DFT results

Compound, Space group, System, Method, Remark, Result
Pt4Au, "I4/m, No. 87", -, r2SCAN, -, V/N 15.7 A^3/atom
Ru5Ga, "Cmmm, No. 65", -, PBEsol, -, V/N 13.6 A^3/atom
Sr2LaRuO6, "P-1, No. 2", -, r2SCAN, not the ground state, highest spin moment of any atom 1.832 μB
NiPdZn2As2, "P-4m2, No. 115", +1.5% axial strain in the [100] direction, HSE12s, -, theoretical energy band gap 0.00 eV
CsI2Cl, "R-3m, No. 166", -, r2SCAN, -, highest Gamma-point phonon wavenumber of the calculated cell 182.9 cm⁻¹; alloy formation enthalpy from the R-3m parent compounds CsCl3 and CsI3 117.0 meV/atom
RuNiAgAl2, "I4mm, No. 107", -, PBEsol, -, intrinsic resistivity at 300 K 9.8 micro-ohm cm
MnRu3Ga2, "P-3m1, No. 164", keeping the MnNi3Ga2 lattice, HSE06, without LO-TO splitting, highest phonon wavenumber at q = 0 (without LO–TO splitting) 291 cm⁻¹
Ga3AlAsSbP2, Pmm2, -, HSE06, -, V/N 23.0 A^3/atom